Simulation summary

Calculations on Sr₂Rh₄IrB₄ (space group Fmmm, #69) with DFT-r2SCAN yield a logarithmic mean energy of the phonons that couple in r2SCAN of 27.8 meV, a London penetration depth without defects in r2SCAN of 70 nm, a coherence length without defects in r2SCAN of 92 nm, a spread of the superconducting gap over the Fermi surface in r2SCAN of 101 % and a product of λ and the phonons' mean square energy in r2SCAN of 935 meV².
Calculations on MgTiRh2 (space group Fm-3m) with DFT-r2SCAN yield a logarithmic mean energy of the phonons that couple in r2SCAN of 19.0 meV and a product of λ and the phonons' mean square energy of 34 meV².
With DFT-r2SCAN, we obtain for PdAg2 (space group I4/mmm) a logarithmic mean energy of the phonons that couple in r2SCAN of 11.6 meV and a product of λ and the phonons' mean square energy of 24 meV².
Calculations on YMgRh₄ (space group P6₃mc, #186) with DFT-r2SCAN yield a logarithmic mean energy of the phonons that couple in r2SCAN of 15.7 meV and a product of λ and the phonons' mean square energy in r2SCAN of 93 meV².
Calculations on Li₂MgPb₃ (space group P3̄m1, #164) with DFT-r2SCAN yield a logarithmic mean energy of the phonons that couple in r2SCAN of 5.8 meV, a London penetration depth without defects in r2SCAN of 31 nm, a coherence length without defects in r2SCAN of 320 nm, a spread of the superconducting gap over the Fermi surface in r2SCAN of 34 % and a product of λ and the phonons' mean square energy in r2SCAN of 92 meV².
With DFT-r2SCAN, we obtain for fluorite-type PtGa2 (space group Fm-3m) a logarithmic mean energy of the phonons that couple in r2SCAN of 8.9 meV, a London penetration depth without defects in r2SCAN of 30 nm, a coherence length without defects in r2SCAN of 415 nm, a spread of the superconducting gap over the Fermi surface in r2SCAN of 20 %, a product of λ and the phonons' mean square energy in r2SCAN of 118 meV² and a thermodynamic critical field at 0 K of 20 mT.
With DFT-r2SCAN, we obtain for SrAuSi₃ (space group I4mm, #107) a logarithmic mean energy of the phonons that couple in r2SCAN of 18.7 meV, a London penetration depth without defects in r2SCAN of 47 nm, a coherence length without defects in r2SCAN of 636 nm, a spread of the superconducting gap over the Fermi surface in r2SCAN of 53 % and a product of λ and the phonons' mean square energy in r2SCAN of 310 meV².
With DFT-r2SCAN, we obtain for Sr₃Hg₂ (space group P4/mbm, #127) a logarithmic mean energy of the phonons that couple in r2SCAN of 5.3 meV, a London penetration depth without defects in r2SCAN of 80 nm, a coherence length without defects in r2SCAN of 2269 nm and a product of λ and the phonons' mean square energy of 20 meV².
Calculations on CuAl2-type CuIn2 (space group I4/mcm) with DFT-r2SCAN yield a logarithmic mean energy of the phonons that couple in r2SCAN of 9.7 meV, a London penetration depth without defects in r2SCAN of 27 nm, a coherence length without defects in r2SCAN of 1171 nm, a spread of the superconducting gap over the Fermi surface in r2SCAN of 42 % and a product of λ and the phonons' mean square energy in r2SCAN of 69 meV².
With DFT-r2SCAN, we obtain for Sr2Rh2Ir3B4 (space group F222) a logarithmic mean energy of the phonons that couple in r2SCAN of 26.4 meV, a London penetration depth without defects in r2SCAN of 80 nm, a coherence length without defects in r2SCAN of 29 nm, a spread of the superconducting gap over the Fermi surface in r2SCAN of 91 % and a product of λ and the phonons' mean square energy in r2SCAN of 1100 meV².
With DFT-r2SCAN, we obtain for RuRhAs₂ (space group Pmn2₁, #31) a logarithmic mean energy of the phonons that couple in r2SCAN of 12.4 meV, a London penetration depth without defects in r2SCAN of 76 nm, a coherence length without defects in r2SCAN of 466 nm, a spread of the superconducting gap over the Fermi surface in r2SCAN of 69 % and a product of λ and the phonons' mean square energy in r2SCAN of 127 meV².
With DFT-r2SCAN, we obtain for ErNb₄C₅ (space group I4/m, #87) a logarithmic mean energy of the phonons that couple in r2SCAN of 26.1 meV, a London penetration depth without defects in r2SCAN of 53 nm, a coherence length without defects in r2SCAN of 35 nm, a spread of the superconducting gap over the Fermi surface in r2SCAN of 19 %, a product of λ and the phonons' mean square energy in r2SCAN of 1274 meV² and a depairing current density without defects of 101 MA/cm².